Simulation summary

r2SCAN predicts that Cs3 F1 O1 (space group R-3) has a calculated Eg^dir of 1.56 eV. HSE06 gives As1 Cl1 S1 (space group P21/c) a calculated Eg^dir of 2.76 eV. r2SCAN predicts that orthorhombic LaTaO4 has a calculated Eg^dir of 3.97 eV. r2SCAN+rVV10 gives Br1 Li4 Sb1 (space group I41/a) a calculated Eg^dir of 2.30 eV. HSE06 gives matlockite-type PbBrF a calculated Eg^dir of 3.59 eV, a mass density of 7.32 g/cm^3 and a signed distance to the hull of all other phases (positive above) of -20 meV per atom. HSE06 predicts that ThTiBr8 (space group Cm) has a calculated Eg^dir of 3.20 eV. HSE06 gives Ba4 Br1 I1 N2 (space group R-3m) a calculated Eg^dir of 1.91 eV. r2SCAN+rVV10 gives NaNbNF3 (space group Cmc21) a calculated Eg^dir of 2.51 eV. HSE06 gives Ba1 F6 Th1 (space group P-6m2) a calculated Eg^dir of 7.50 eV. r2SCAN+rVV10 predicts that Au1 P1 Rb2 (space group Cmcm) has a calculated Eg^dir of 1.07 eV. HSE06 predicts that Ag1 As1 O5 Ti1 (space group Pna21) has a calculated Eg^dir of 4.13 eV. HSE06 predicts that Li4 Mg1 S2 Se1 (space group I-4m2) has a calculated Eg^dir of 4.16 eV and a mass density of 2.25 g/cm^3. HSE06 predicts that Al1 I5 Pb1 (space group P4/n) has a calculated Eg^dir of 2.77 eV. HSE06 predicts that MgInGaTe4 (space group I-4) has a calculated Eg^dir of 1.46 eV. HSE06 gives Al2 Bi1 La1 O6 (space group R3) a calculated Eg^dir of 4.82 eV, a calculated fundamental gap including spin–orbit effects of 4.09 eV, a mass density of 7.60 g/cm^3 and a signed distance to the hull of all other phases (positive above) of 45 meV per atom. HSE06 predicts that BaPb2F6 (space group P-3m1) has a calculated Eg^dir of 6.14 eV.